| Crystal | Space group | Theory | Result |
|---|---|---|---|
| MgMnGa2O6 | R3 | r2SCAN+U | largest spin magnetic moment in an atom-centered sphere 2.65 μB |
| Cs3La2CeS6 | C2/m | r2SCAN+rVV10 | 4f orbital population per Ce atom (occupied states) 1.2; occupied Ce 4f band centre relative to the VBM -0.28 eV; 3p orbital population per S atom (occupied states) 4.9; occupied S 3p band centre relative to the VBM -2.91 eV |